DFT results

Compound, Space group, Method, Result
Fe5Ta3O15, C2/c, r2SCAN meta-GGA, formation energy from the elements -2.2 eV/atom
Li3O, #221, r2SCAN meta-GGA, largest atomic magnetic moment 0.14 μ_B; magnetization 0.18 T; modulus of the electron spin polarization P(E_F) 34 %
Bi2CuInO6, #1, r2SCAN+rVV10, density 8.74 g/cm3; energy relative to competing phases 80 meV per atom; energy of cohesion 4.16 eV/atom
K6CdP2Te, #166, HSE06 hybrid DFT, calculated minimum direct energy gap 1.77 eV; calculated band-gap energy (incl. SOC) 1.67 eV
TaVO3F4, #156, r2SCAN meta-GGA, shear modulus μ 20 GPa; Young modulus 47 GPa
GeW2O7, #2, r2SCAN meta-GGA, average volume per atom 11 Å^3/atom
AgTiVO5, P212121, r2SCAN meta-GGA, average volume per atom 13 Å^3/atom
BiNb2O7, #3, r2SCAN+rVV10, formation energy from the elements -2.4 eV/atom